First-principles data

Compound; Space group; Case; Theory; Remark; Closest Ti···Si contact distance among Si atoms adjacent to Ti or to its site before relaxation [Å]; Ti–Si stretching force constant for the nearest Si among the neighbors of Ti and of its initial site [eV/Å²]; Interatomic distance from Ti to each of its 2 nearest C among the neighbours of Ti and of its original site [Å]; Ti–C stretching force constant for the 2 nearest C atoms among the neighbors of Ti and of its initial site [eV/Å²]; Length of each of the 2nd through 3rd shortest Ti–Si contacts, counting neighbors of Ti and of its unrelaxed position [Å]; k_stretch(Ti–Si) for the 2nd–3rd nearest Si neighbouring Ti or its starting site [eV/Å²]
4H-SiC; P63mc; Ti on C's site, 4H polytype, hexagonal (h) C site, charge +1, 1 unpaired electron, Ti relaxed off the site, like an interstitial beside a vacancy; HSE06; from a small supercell, whose images affect the defect strongly; 2.18; 17.4; 2.19; 7.5; 2.29; 13.1